DFT results

orthorhombic HfO2 (space group Pca21), substitutional C impurity at the O site, 4-fold Hf-coordinated O site, mean distance 2.18 Å, total magnetic moment 0 μB for q = +6 and 1 μB for q = +5, metastable configuration for q = +5
functional: hybrid DFT (HSE06)
remark: it has rearranged away from the named sites; one charge is never the lowest (negative U); an unsure charge correction; a lower structure may be missing
mass-weighted displacement ΔQ between the charge states (+6/+5): 3.00 amu^½ Å
largest displacement of an atom between the charge states (+6/+5): 0.27 Å

α-Al2O3 (space group R-3c), Pb on Al's site, charge +1
functional: PBEsol (partly with r2SCAN force constants) + T-matrix
remark: not checked against measurements; the defect's scattering is probably a little low; a charged defect's resonance can depend on the cell's size
lowest resonant phonon-scattering frequency (sharp or broad, from the scattering phase shifts): 3.1 THz